At the r2SCAN+SOC level, the (100) surface of Pt2PdB (Cmcm) (6.7 Å film) shows a calculated bandgap energy of 0.0 eV.